Compound	Symmetry	System	Method	Remark	Result
2H-MoS2	P63/mmc	Se on S's site next to Se on S's site, 2H polytype, at the measured lattice, charge 0, atom: Se with 3 Mo at 2.51 Å and 6 S at 3.19 Å, part of the defect	HSE06 ΔSCF on r²SCAN geometries	such values missed their lab check, which had only other elements	Se 3d BE shift referenced to the selenium-on-sulfur defect with charge 0 -0.02 eV
zinc-blende ZnSe	F-43m	Sc on Zn's site, charge +1, atom: Se with 3 Zn at 2.50 Å and 1 Sc at 2.56 Å, 2.6 Å from the defect	PBEsol ΔSCF on r²SCAN geometries	such values missed their lab check, which had only other elements	Se 3d binding energy shift with respect to the pristine bulk 0.39 eV